crystal	symmetry	case	functional	remark	result
YbFe₂Ge₂	#139	spins alternating (110) planes	r2SCAN+rVV10	-	D(E) averaged from about 0.4 eV below to about 0.4 eV above E_F 2.518 states/eV per atom; largest atomic spin magnetic moment 2.600 μ_B; energy difference E − E(FM start) 81.36 meV per Fe atom
Nb₇Co₆	#166	at 8 GPa	BEEF-vdW	-	D(E) averaged from about 0.4 eV below to about 0.4 eV above E_F 1.050 states/eV per atom
Rh₂CoBi	#139	spins parallel	HSE06	-	D(E) averaged from about 0.4 eV below to about 0.4 eV above E_F 0.259 states/eV per atom; spin polarization near the Fermi level 3.78 %; largest atomic spin magnetic moment 2.283 μ_B
Zn3CdIr4Rh4Al4	P-43m	on the lattice of Mg3CdIr4Rh4Al4	SOGGA	doubtful	D(E) averaged from about 0.4 eV below to about 0.4 eV above E_F 0.354 states/eV per atom
HT-TiPtGe	Pnma	-2.25% biaxial strain in the (001) plane, other dimensions held	mTASK	doubtful: the average over energy may be far from the value at the Fermi level itself, and can even change the other way	D(E) averaged from about 0.4 eV below to about 0.4 eV above E_F 0.282 states/eV per atom
TiCrIrZn	#216	spins tetrahedral	LDA	-	D(E) averaged from about 0.4 eV below to about 0.4 eV above E_F 0.674 states/eV per atom; largest atomic spin magnetic moment 2.478 μ_B; magnetic energy difference ΔE vs. the FM-start calculation 196.7 meV per Cr atom
CaCdCu₄O₆	#25	-0.5% biaxial strain in the (001) plane	vdW-DF-cx	-	D(E) averaged from about 0.4 eV below to about 0.4 eV above E_F 0.289 states/eV per atom
In₃TeSeS₂	#2	P-1 order with 60% unlike pairs	LDA	-	D(E) averaged from about 0.4 eV below to about 0.4 eV above E_F 0.224 states/eV per atom
CoPtSe₄	#12	-	r2SCAN+rVV10	-	D(E) averaged from about 0.4 eV below to about 0.4 eV above E_F 0.353 states/eV per atom; energy relative to the P2/m ordering -0.428 meV atom⁻¹
LaNiNb2O7Br	P4/mmm	-	PBEsol	-	D(E) averaged from about 0.4 eV below to about 0.4 eV above E_F 0.167 states/eV per atom
Hf₃FeCo₂	#164	-	BEEF-vdW	-	D(E) averaged from about 0.4 eV below to about 0.4 eV above E_F 0.681 states/eV per atom; spin polarization near the Fermi level 22.41 %; largest atomic spin magnetic moment 0.961 μ_B
Ti₄CdC₃	#194	-	PBEsol	-	D(E) averaged from about 0.4 eV below to about 0.4 eV above E_F 0.401 states/eV per atom